S (sulphur) in P2$_{1}$/c was studied in HSE06+D3(BJ), where its calculated minimum direct band gap equals 3.387 eV. Within HSE06, Mg1 P2 Pb1 in I$\bar{4}$2d (uniaxial [001] strain of +2.4%, laterally clamped) is found to have a calculated minimum direct band gap of 1.027 eV, a harmonic mean of the directional hole effective masses of 0.226 m₀, an optical transition energy (median) of 3.950 eV, an E$_{strained}$ − E$_{unstrained}$ of 3.607 meV atom⁻¹ and a uniaxial tensile stress (negative in compression) of 1.871 GPa.